First-principles data

amorphous InGaZnO4, O atom (neighbours Ga at 1.96 Å (which has 3 O), Ga at 2.00 Å (5 O), Zn at 2.04 Å (4 O), In at 2.30 Å (5 O); 2.87 Å from the defect) at an O vacancy (charge +1; the missing O was bonded to 1 In, 2 Ga and 1 Zn; nearest metals Ga at 2.0 Å, In at 2.4 Å, Ga at 2.5 Å, Ga at 2.8 Å and Zn at 2.9 Å) by HSE06 on r2SCAN geometries (remark: not checked against measurements; a learned potential made the glass; it may ionize in a larger cell; this form is never the stable one in HSE06) => isotropic ¹⁷O hyperfine coupling -103 MHz, principal ¹⁷O hyperfine value (smallest in size) -93.0 MHz, principal ¹⁷O hyperfine value (middle in size) -93.0 MHz, principal ¹⁷O hyperfine value (largest in size) -122 MHz